{"compound": "α-AlF3(01-12) at its fivefold site", "system": "ligand transfer F* + SiCl2(CH3)2 → Cl* + SiFCl(CH3)2, which hands Cl to a top Al atom (originally bonded to 5 F), 1.92 nm² cell", "method": "HSE06-D3(BJ)//r2SCAN+rVV10", "remark": "not checked against measurements; the ligand ends on another atom", "reaction energy (from the most strongly bound state found to the separated products) [eV]": 1.50}
{"compound": "HCOOH* dissociation to COOH* and H* on the Mo(110) surface with 2.3 preadsorbed EtCp ligands per nm²", "system": "1.75 nm² cell", "method": "RPBE//rev-vdW-DF2", "remark": "not checked against measurements", "reaction energy (each species adsorbed separately) [eV]": 0.06}
{"compound": "P-doped amorphous SiO2 (PSG) with eight Si atoms for every P atom (simulation cell Si32P4O74)", "system": "reaction P-O + CH3OH → P-OCH3 + H-O of one molecule with one P-O bond, mean over 3 typical bonds", "method": "rev-vdW-DF2 on r2SCAN+rVV10 geometries", "remark": "the same calculation in r2SCAN+rVV10 missed its lab check on reaction energies; the glass is a bond-switching model; at some sites the search may have missed a lower form", "reaction energy (from the free gas and the empty glass, negative if favourable) [eV]": 0.43}
{"compound": "NiCl2_ads → NiCl_ads + Cl_ads on aluminum-terminated Ni2Al3(10-11)", "method": "r2SCAN+rVV10//rev-vdW-DF2", "remark": "this method puts whole depositions too far uphill", "reaction energy (each species adsorbed separately) [eV]": -0.16}